First-principles data

Q: What does r2SCAN give for ErPtGe2 in Immm (remark: metallic, and in good metals electrons carry most of the heat)?
A: The bulk over shear modulus is 2.29, the longitudinal sound speed is 4.25 km/s, the transverse sound speed is 2.23 km/s, the mean sound speed is 2.50 km/s, the Debye temperature is 279 K and the minimum lattice thermal conductivity is 0.68 W/(m K).